With PBEsol, we obtain for a P atom occupying a C lattice site (site 1 of 3) in Nb₂CN (Pm) (1 in every 6 substituted) a density of states within about 0.4 eV of the Fermi level of 0.404 states/eV per atom.

With PBEsol, we obtain for CuRh₂N₂Cl₂ (R3m) a density of states within about 0.4 eV of the Fermi level of 0.431 states/eV per atom.

With r2SCAN, we obtain for WMoO₆ (Imma) an energy of formation of -2.19 eV/atom.

Calculations on TiVO₄ (Cmmm) with PBE yield a lattice constant a of 6.528 Å, a lattice constant b of 6.587 Å, a lattice constant c of 2.912 Å, a density of 4.319 g/cm³, a mean distance to the nearest neighbour of 1.940 Å and a shortest distance between two atoms of 1.933 Å.